At the r²SCAN level, hexagonal SrIr3B2 [No. 191] shows an interband ε2 (3 eV) of 13 and an interband ε2 (5 eV) of 7.8. At the r²SCAN level, monoclinic Cu2RhSe2S [No. 12] shows an interband ε2 (3 eV) of 7.9 and an interband ε2 (5 eV) of 5.8. At the r²SCAN+rVV10 level, monoclinic Th4GeAsS2 [No. 10] shows an interband ε2 (0.5 eV) of 93, an interband ε2 (0.75 eV) of 35, an interband ε2 (1 eV) of 17, an interband ε2 (1.25 eV) of 11, an interband ε2 (1.5 eV) of 7.2 and an interband ε2 (2 eV) of 7.2. At the r²SCAN level, orthorhombic Sr2Ag5Al3 [No. 72] shows an interband ε2 (3 eV) of 6.3 and an interband ε2 (5 eV) of 3.6.